When Na2SiS3 (Cmc21) is calculated with DFT (PBEsol), the lowest optical phonon at the zone centre (negative if imaginary) is 66.33 cm⁻¹, the mean electronic relative permittivity is 3.838 and the long-wavelength refractive index (mean over directions) is 1.959.
When Cd6S2Se3Te (Cm, no. 8) is calculated with Stillinger-Weber (force field), the transverse speed of sound in a polycrystal is 2.375 km/s and the elastic Debye temperature is 259.8 K.
When LaLi2Te4Y (P2/m, no. 10) is calculated with r2SCAN meta-GGA, the static permittivity is 22.8.
We ran HSE06 hybrid DFT on Cs4Cu4Te3Se (Cm) and found that its mean distance from Se to its 2 nearest neighbours is 2.284 Å and its mean distance from Te to its 2 nearest neighbours is 2.457 Å.
We ran PET-MAD-S 1.6 (machine-learned potential) on BeS2Se2Zn3 (Pm, no. 6) and found that its volume is 19.8 Å³/atom.
We ran DFT (PBEsol) on AgAl3Y4 (Pmmm, no. 47) and found that its energy of formation is -0.41 eV/atom.
When H2PdSr (R-3m, no. 166) (fixed BaPdH2 cell) is calculated with vdW-DF-cx (remark: without LO-TO splitting), the top optical phonon is 1776 cm-1.
When Mg2S6ScW (R3, no. 146) is calculated with SCAN+rVV10, the density of states within about 0.4 eV of the Fermi level is 0.408 states/eV per atom.
We ran DFT (PBEsol) on IMgSbSe2 (C2/m, no. 12) and found that its static permittivity is 27.8.
When Bi2Cs2K2Zn (R-3m, no. 166) is calculated with r2SCAN meta-GGA, the highest zone-centre vibration of the computed cell is 248.8 cm⁻¹.
When SrMg2ZnGa (I4mm) is calculated with HSE06 hybrid DFT, the computed band gap is 0.00 eV.
We ran HSE06 hybrid DFT on MgPtSc (Cmcm, no. 63) and found that its lowest optical phonon at the zone centre (negative if imaginary) is 74.28 cm⁻¹.
We ran AM05 on Ba2PbS2SrTe2 (P2/m, no. 10) and found that its mean electronic relative permittivity is 7.057 and its long-wavelength refractive index (mean over directions) is 2.657.
We ran r2SCAN+rVV10 on AuCsMgTe2 (Cmme, no. 67) (remark: doubtful) and found that its hole mass (harmonic mean over directions) is 0.644 m_e.
We ran r2SCAN meta-GGA on Cd2HfO4 (C2/m, no. 12) and found that its volume is 13.5 Å³/atom.
When Al2PSb (R-3m) is calculated with BEEF-vdW (remark: doubtful), the mean Fermi velocity is 8.374 10⁵ m/s.
When B2 FeSi (-2% (111) biaxial strain) is calculated with r2SCAN meta-GGA, the density of states within about 0.2 eV of the Fermi level is 0.268 states/eV per atom, the mean Fermi velocity is 1.367 10⁵ m/s, the energy relative to the unstrained cell is 11.79 meV/atom and the mean in-plane stress, positive in tension is -9.869 GPa.
When C3GeSi4 (P-43m, no. 215) (at p = 3 GPa) is calculated with r2SCAN meta-GGA, the lattice constant a is 4.633 Å, the density is 3.691 g/cm³, the mean distance to the nearest neighbour is 1.983 Å, the shortest distance from Ge to its first shell of neighbours is 2.185 Å, the longest distance from Ge to its first shell of neighbours is 2.185 Å and the change in volume is -1.746 %.
We ran r2SCAN meta-GGA on AlNi7 (I4/mmm, no. 139) and found that its lattice constant a is 3.501 Å, its lattice constant c is 14.04 Å, its density is 8.452 g/cm³, its mean distance to the nearest neighbour is 2.450 Å, its shortest distance from Ni to its first shell of neighbours is 2.441 Å and its longest distance from Ni to its first shell of neighbours is 2.502 Å.
We ran r2SCAN meta-GGA on V2Pd (Fmmm) and found that its density of states within about 0.2 eV of the Fermi level is 0.984 states/eV per atom, its mean Fermi velocity is 3.263 10⁵ m/s, its Drude plasma energy (mean over directions) is 5.144 eV, its resistivity times mean free path, ρλ (mean over directions) is 7.445 10⁻¹⁶ Ω m² and its energy relative to the P4/nmm structure is 37.99 meV/atom.
When AgAuEu2Mg4 (Amm2, no. 38) is calculated with HSE06 hybrid DFT, the computed band gap is 0.00 eV.
When Ta3Ru (Fm-3m) is calculated with rev-vdW-DF2, the density of states within about 0.2 eV of the Fermi level is 0.608 states/eV per atom, the mean Fermi velocity is 5.068 10⁵ m/s and the energy relative to the P4/mmm structure is 59.86 meV/atom.
When CaSn2O5 (C2/c) is calculated with SevenNet-l3i5 (machine-learned potential), the volume is 14.6 Å³/atom.
We ran mBEEF on Ga2InLuN4 (P3m1, no. 156) and found that its volume is 13.7 Å³/atom.
When Ge4IrRu (P4/mmm, no. 123) is calculated with HSE06 hybrid DFT, the density of states within about 0.2 eV of the Fermi level is 0.502 states/eV per atom.
We ran DFT (PBEsol) on HfO3Y2 (I4/mmm, no. 139) and found that its density of states within about 0.2 eV of the Fermi level is 0.440 states/eV per atom, its shear modulus (Hill average) is 49.20 GPa, its Young's modulus (Hill average) is 134.0 GPa, its elastic constant C11 is 229.4 GPa, its elastic constant C12 is 193.2 GPa and its elastic constant C13 is 72.69 GPa.
When N2OSi2 (Cc, no. 9) is calculated with r2SCAN+D3(BJ)-ATM, the computed band gap is 5.71 eV.
When zinc-blende InP (F-43m, no. 216) (shear strain of +2.4% between the [110] and [001] directions) is calculated with rMS-RPBEl, the energy relative to the unstrained cell is 2.077 meV/atom and the shear stress is 1.050 GPa.
We ran TPSSh on La4SSe5 (P-1, no. 2) and found that its computed smallest direct gap is 2.459 eV.
When AlAs2In2N (I-4m2, no. 119) is calculated with PET-OMAD-S (machine-learned potential), the elastic constant C44 is 44.26 GPa, the Poisson's ratio (Hill average) is 0.297, the Vickers hardness (empirical estimate) is 5.468 GPa, the longitudinal speed of sound in a polycrystal is 4.838 km/s, the transverse speed of sound in a polycrystal is 2.598 km/s and the elastic Debye temperature is 309.7 K.
We ran DFT (PBEsol) on K3TaS4 (P-43m) and found that its energy of formation is -1.19 eV/atom.
When Ca2H6Mg (P-3m1, no. 164) is calculated with HSE06 hybrid DFT, the density is 1.963 g/cm³, the mean distance to the nearest neighbour is 2.017 Å, the lattice constant a is 5.283 Å, the lattice constant c is 3.868 Å and the mean distance from the Ca site to its 12 nearest neighbours is 2.511 Å.